Calculated properties

crystal & space group & method & theoretical minimum direct band gap [eV] & observed \\
\hline
zinc germanate & I-42d & HSE06@PBE & 3.847 & Zn2GeO4 (R-3): band gap 4.9 eV (300 K) \\
titanium dioxide & P6$_2$22 & HSE06 & 4.959 & TiO2 (anatase, I41/amd): smallest direct gap 3.5 eV \\